DFT results

| crystal | symmetry | case | experimental value | theory | remark | result |
|---|---|---|---|---|---|---|
| Zr3Pd5 | P4/mmm | (110) face, d_slab = 4.9 Å | - | HSE06 | - | D(E) averaged from about 0.2 eV below to about 0.2 eV above EF 0.578 states/eV per atom |
| SrAu2Ag2 | I4/mmm | - | - | SevenNet-l3i5 (machine-learned potential) | - | softest optical mode frequency at q = 0 (negative if unstable) 52.03 cm^-1 |
| Cu3Al | P63/mmc | - | Cu3Al (phase not stated): formation enthalpy -16.8 kcal/mol (298 K) | r2SCAN | - | E_form -0.20 eV per atom |
| D019 Ni3Sn | - | point defect Y(Sn), sublattice concentration 1/6 | - | PBEsol | - | D(E) averaged from about 0.4 eV below to about 0.4 eV above EF 0.859 states/eV per atom |
| ZrMnPt2 | P4/mmm | neutral C interstitial, 32-atom cell, from the pure elements | - | PBEsol | - | formation energy 1.41 eV |
| Ti2Mo | I4/mmm | (001) face, d_slab = 4.7 Å | - | PBEsol | - | E_surf 1.61 J m⁻² |
| Mn3Co2 | C2/m | (110) surface, 8.8 Å film | - | LDA | doubtful | electron work function 4.21 eV |
| MgAl2O4 | Cmcm | point defect Ni(Al), sublattice concentration 1/20 | - | r2SCAN+rVV10 | - | total spin moment per cell 1 μ_B; largest single-site spin moment (m_max) 0.872 μ_B |
| Pt2Ge | I4/mmm | neutral Pt vacancy, 24-atom cell, Ge-rich | - | r2SCAN | - | formation energy 0.57 eV |
| LiZn2AlO4 | I-42m | point defect Pb(Al), sublattice concentration 1/5 | - | MACE-MPA-0 (machine-learned potential) | - | substitution energy 6.32 eV |
| ordered Cd0.8Hg0.2S0.8Se0.2 | Cm | (010) face, d_slab = 8.3 Å | - | HISS | - | electron affinity (EA) 4.08 eV |
| Hf2Zr5C3N4 | Cm | - | - | OFR2 | - | D(E) averaged from about 0.4 eV below to about 0.4 eV above EF 0.233 states/eV per atom |
| Ba2Si | Pnma | (001) face, d_slab = 19.9 Å | - | PET-OMat-S (machine-learned potential) | - | E_surf 0.31 J m⁻² |
| HfSnS4 | Imma | - | - | r2SCAN | - | effective mass of electrons 0.24 m_e |
| Rb2TcBr2I4 | C2/m | (001) surface, 6.3 Å film | - | LDA | doubtful: it includes the strain energy of another functional's geometry | E_surf 0.16 J m⁻² |
| Mo3S3I | R-3 | point defect v(I)^{×}, calculated in a cell of 28 atoms | - | r2SCAN | - | D(E) averaged from about 0.4 eV below to about 0.4 eV above EF 0.565 states/eV per atom |